Computed values

* PtTe₅ (100) (Cmmm), 4.1 Å film: DFT-r2SCAN γ_surf 0.37 J m⁻²
* Ir₃InAl₂ (110) (P4/mmm), 6.3 Å film: DFT-r2SCAN γ_surf 2.05 J m⁻²
* BaAg2Zn2 (I4/mmm), (100) surface, 9.4 Å film: DFT-PBEsol γ_surf 0.73 J m⁻²
* Ti₅In₂Sn (100) (I4/mmm), 4.1 Å film: DFT-HSE06 (remark: doubtful: it includes the strain energy of another functional's geometry) γ_surf 1.56 J m⁻²
* Sc₄Ni₂ZnGa (10-10) (R-3m), 5.3 Å film: DFT-HSE06 (remark: doubtful: it includes the strain energy of another functional's geometry) γ_surf 1.49 J m⁻²
* LaRuCo2 (R3m), (11-20) surface, 4.1 Å film: AM05 (remark: doubtful: it includes the strain energy of another functional's geometry) γ_surf 2.04 J m⁻²
* YbZn₂As₂ (11-20) (P-3m1), 4.1 Å film: DFT-r2SCAN γ_surf 0.74 J m⁻²
* Hf₅N₄ (001) (I4/m), 9.1 Å film: HSEsol (remark: doubtful: it includes the strain energy of another functional's geometry) γ_surf 1.79 J m⁻²
* Sc₂HfIn₃ (101) (P4/mmm), 6.1 Å film: DFT-r2SCAN γ_surf 1.38 J m⁻²
* LaPtInGa2 (P4/nmm), (100) surface, 4.4 Å film: optB88-vdW (remark: doubtful: it includes the strain energy of another functional's geometry) γ_surf 1.04 J m⁻²
* Ba₄CaTe₅ (11-20) (R-3m), 7.2 Å film: DFT-PBEsol γ_surf 0.60 J m⁻²
* Eu₂H₃Br (11-20) (P-3m1), 7.9 Å film: DFT-r2SCAN (remark: doubtful: it includes the strain energy of another functional's geometry) γ_surf 0.59 J m⁻²
* FrCuAs (010) (C2/m), 4.1 Å film: DFT-r2SCAN γ_surf 0.60 J m⁻²
* InGa₂B₂Sb₅ (11-20) (R3m), 4.1 Å film: MACE-MPA-0 (machine-learned potential) γ_surf 0.29 J m⁻²
* Co2In3 (P-3m1), (10-10) surface, 11.3 Å film: DFT-PBEsol γ_surf 1.57 J m⁻²
* pyroxene-type iron metagermanate (110), 13.0 Å film: DFT-HSE06 (remark: doubtful: it includes the strain energy of another functional's geometry) γ_surf 0.73 J m⁻²
* dicopper tin trisulfide (100) (Cmc2₁), 17.0 Å film: DFT-PBEsol γ_surf 0.31 J m⁻²
* V₂Pd₃ (001) (Cmcm), 8.7 Å film: MS-B86bl (remark: doubtful: it includes the strain energy of another functional's geometry) γ_surf 1.75 J m⁻²
* Cu7Zn2Ga2 (Imm2), (010) surface, 5.4 Å film: MACE-MPA-0 (machine-learned potential) γ_surf 1.07 J m⁻²
* Ti₃Ni₃GeSi₂ (10-10) (P-62m), 21.0 Å film: DFT-PBEsol γ_surf 2.91 J m⁻²
* Zr₂RhAu₆ (010) (C2/m), 3.8 Å film: DFT-PBEsol γ_surf 1.61 J m⁻²
* Mn3Co (I4/mmm), (100) surface, 3.5 Å film: MACE-MPA-0 (machine-learned potential) γ_surf 2.35 J m⁻²
* Hf₂Ti₃CN₄ (110) (I4mm), 6.5 Å film: DFT-PBEsol γ_surf 1.55 J m⁻²
* Ti₃NbRu₄ (110) (P4/mmm), 10.8 Å film: DFT-PBEsol γ_surf 2.68 J m⁻²
* YAgSn (P63mc), (10-10) surface, 4.0 Å film: DFT-HSE06 (remark: doubtful: it includes the strain energy of another functional's geometry) γ_surf 1.17 J m⁻²
* ScSnTe (001) (P4/nmm), 8.8 Å film: DFT-PBEsol γ_surf 0.53 J m⁻²
* Cu₂HfS₂Se (001) (C2/m), 13.3 Å film: DFT-r2SCAN γ_surf 0.43 J m⁻²
* SrVO₃ (010) (P2₁/m), 7.9 Å film: DFT-HSE06 γ_surf 0.63 J m⁻²
* Ba₆NiCu (11-20) (P-31c), 7.6 Å film: DFT-r2SCAN γ_surf 0.43 J m⁻²
* In2Sn7 (P-31m), (0001) surface, 8.6 Å film: DFT-r2SCAN γ_surf 0.28 J m⁻²
* In4GaAs4Sb (Imm2), (010) surface, 8.6 Å film: DFT-r2SCAN γ_surf 0.52 J m⁻²
* Hf₂CuGe (110) (P2₁/m), 9.0 Å film: PET-OMat-S (machine-learned potential) γ_surf 2.00 J m⁻²